Computed values

Compound, System, Functional, Remark, "Hf 4f7/2 core ionization energy (relative to the vacuum level of the surface with no adsorbate, calibrated using one experimental peak) [eV]"
"hydroxylated monoclinic HfO2(-111), with 2.3 terminal OH and 2.3 bridging OH per nm²", "Hf atom (in C2H6HfO2; bonded to 2 O, and to 3 O of the surface) of the adsorbed product of the step O-H* + O-Hf(OMe)3* → (O)2Hf(OMe)2* + MeOH (earlier: Hf(OMe)4 monomer binds at O-H and loses OMe as MeOH), coverage 0.76 per nm²", PBEsol ΔSCF on r²SCAN+rVV10 geometries, "its lab check passed, but had no case like this; its calibration, in a metal, may not carry over; the product may have lower forms; less sure for a transition metal in a compound", 20.75